With r2SCAN+rVV10, we obtain for one Br atom on freestanding graphene bearing a divacancy whose 4 pore-rim carbon atoms have been exchanged for N (where the atom lands) a distance from the midplane of the sheet of 2.47 Å, a Bader net charge Q_Br of -0.22 e, a m_Br within the PAW augmentation sphere of 0.48 μB, a nearest-neighbor distance from guest Br to sheet N of 2.55 Å, a largest sheet-atom displacement of 0.44 Å and a net spin magnetic moment μs of 1 μB.

With r2SCAN+rVV10, we obtain for single Sr atom on free-standing monolayer 1H-WS2 with a V_WS6 vacancy complex (one W and its six S neighbours missing) (as adsorbed) (remark: this method missed its lab check) a distance from the sheet's mid-plane of 1.92 Å.

Calculations on one Zr atom on suspended single-layer 1H-MoSe2 with two adjacent Se2 double vacancies, each an empty column (at the site of strongest binding) with r2SCAN+rVV10 (remark: at its deepest site the atom has taken the place of one Mo, which it pushed off) yield a distance from the sheet's mid-plane of 0.37 Å, a Bader effective charge of Zr, positive for electron loss of 1.56 e, an atomic moment of zirconium by Hirshfeld analysis of 0.00 μB, a total spin moment M_tot of 0.0 μB, a shortest Zr-Mo distance of 2.56 Å and a shortest Zr-Se distance of 2.64 Å.

Calculations on one Sb atom on free-standing monolayer 1H-MoTe2 with one Mo vacancy (at the transition state for passing through) with r2SCAN+rVV10 yield a distance from the sheet's mid-plane of 1.82 Å, a Bader effective charge of Sb, positive for electron loss of 0.24 e, an atomic moment of antimony by Hirshfeld analysis of 0.46 μB, a total spin moment M_tot of 1 μB, a shortest Sb-Te distance of 2.69 Å and a ΔE_def(sheet) of 1.76 eV.

With r2SCAN+rVV10, we obtain for a lone Pb atom on free-standing trigonal-prismatic (1H) monolayer MoS2 with two O replacing the stacked S pair of one column (at the saddle point for penetration through the sheet) a distance from the sheet's mid-plane of 0.00 Å, a Bader effective charge of Pb, positive for electron loss of 0.99 e, an atomic moment of lead by Hirshfeld analysis of 0.00 μB, a total spin moment M_tot of 0.0 μB, a shortest Pb-O distance of 2.10 Å and a shortest Pb-Mo distance of 2.46 Å.